First-principles data

With r²SCAN, we obtain for Cl_C in C (space group Fd-3m, no. 227) a Bader charge of the Cl atom in charge state +2 of 0.03 e, a Bader charge of the Cl atom in charge state +1 of 0.05 e, a Bader charge of the Cl atom in charge state 0 of 0.03 e, a Bader charge of the Cl atom in charge state -1 of -0.03 e and a Bader charge of the Cl atom in charge state -2 of -0.07 e.
Calculations on Cl_i in ferroelectric LiNbO3 with r²SCAN (remark: the guest may have taken a host atom's site) yield a Bader charge of the Cl atom in charge state +3 of 1.01 e and a Bader charge of the Cl atom in charge state +1 of 0.21 e.
Calculations on Cl_O in WO3 (space group P2_1/c, no. 14) (on the 4e site with 2 W neighbours at a mean 1.97 Å) with r²SCAN yield a Bader charge of the Cl atom in charge state +1 of -0.54 e.
Calculations on Cl_i in MgAl2O4 spinel with r²SCAN (remark: this charge state isn't settled) yield a Bader charge of the Cl atom in charge state +3 of 0.55 e.
With r²SCAN, we obtain for interstitial Cl in zinc-blende CdS (space group F-43m) a Bader charge of the Cl atom in charge state +1 of -0.33 e and a Bader charge of the Cl atom in charge state -1 of -0.66 e.
With r2SCAN+rVV10, we obtain for Cl_P in zinc-blende InP a Bader charge of the Cl atom in charge state +2 of -0.69 e and a Bader charge of the Cl atom in charge state 0 of -0.73 e.
With r2SCAN+rVV10, we obtain for Cl_Se in ordered GeSe0.75S0.25 (space group P-1, no. 2) (an ordered alloy, on the 2i site with 3 Ge neighbours at a mean 2.56 Å) a Bader charge of the Cl atom in charge state +1 of -0.61 e and a Bader charge of the Cl atom in charge state -1 of -0.64 e.
Calculations on Cl_O in alpha-BeO with r²SCAN (remark: may be far off, from a poor partition) yield a Bader charge of the Cl atom in charge state +1 of -0.91 e, a Bader charge of the Cl atom in charge state 0 of -0.92 e and a Bader charge of the Cl atom in charge state -1 of -0.93 e.
With r2SCAN+rVV10, we obtain for Cl_i in wurtzite CdSe (space group P6_3mc, no. 186) (remark: the guest may have taken a host atom's site) a Bader charge of the Cl atom in charge state +1 of -0.64 e.
With r²SCAN, we obtain for Cl_i in ordered inverse spinel Zn2SnO4 (space group P4_122, no. 91) a Bader charge of the Cl atom in charge state +1 of 0.18 e and a Bader charge of the Cl atom in charge state -1 of -0.69 e.
With r²SCAN, we obtain for interstitial Cl in HfSiO4 (space group I41/amd) (remark: this charge state isn't settled) a Bader charge of the Cl atom in charge state +4 of 1.42 e, a Bader charge of the Cl atom in charge state +1 of 0.04 e, a Bader charge of the Cl atom in charge state 0 of -0.43 e and a Bader charge of the Cl atom in charge state -1 of -0.74 e.
Calculations on Cl_O in m-ZrO2 (on the 4e site with 3 Zr + 1 O neighbours at a mean 2.21 Å) with r²SCAN yield a Bader charge of the Cl atom in charge state +1 of -0.69 e.